Q: What does HSE06 give for ZrO₂ (polar orthorhombic Pca2₁) doped with Lu on 12.5% of the cation sublattice and charge-balanced by vacancies on 3.12% of O sites (zero external stress, random alloy modelled by one Zr₂₈Lu₄O₆₂ SQS) (remark: not checked against measurements; the polar phase is strongly distorted; uncertain, as one strain is very soft)?
A: The Hill bulk modulus is 201 GPa and the Hill shear modulus is 86 GPa.

Q: What does r²SCAN give for polar orthorhombic (Pca21) ZrO2 with C on 3.12% of the cation sites (stress-free, one quasi-random Zr31CO64 cell) (remark: not checked against measurements)?
A: The Hill bulk modulus is 197 GPa and the Hill shear modulus is 98 GPa.

Task: estimate the r²SCAN result for polar orthorhombic HfO₂ (space group 29) with a cation-site Ce fraction of 12.5% (zero external stress, random alloy modelled by one Hf₂₈Ce₄O₆₄ SQS) (remark: not checked against measurements).
Answer: Hill bulk modulus 213 GPa and Hill shear modulus 106 GPa

Q: What does LDA give for Hf₀.₅Zr₀.₅O₂ (polar orthorhombic Pca2₁) doped with Pb on 9.38% of the cation sublattice and charge-balanced by vacancies on 4.69% of O sites (zero external stress, random alloy modelled by one Zr₁₅Hf₁₄Pb₃O₆₁ SQS) (remark: not checked against measurements)?
A: The Hill bulk modulus is 176 GPa and the Hill shear modulus is 89 GPa.